Q: What does DFT-r2SCAN give for tetragonal CsCaTaO₄ (space group I4̄)?
A: The theoretical least direct gap is 4.60 eV.